pristine (-111) facet of m-HfO2, N atom (in C8H24N4Ta; bonded to 2 C and Ta, and to Hf of the surface; one of 2 alike) of the adsorbed product of the step Ta(NMe2)5 → Ta(NMe2)4* + NMe2*, 0.76 nm⁻² coverage
functional: HSE06 ΔSCF on r2SCAN+rVV10 geometries
remark: not checked against measurements; the product may have lower forms
core-level N 1s binding-energy shift (relative to N bonded to 2 C and Ta in gaseous Ta(NMe2)5, a mean over 5 such atoms): 0.64 eV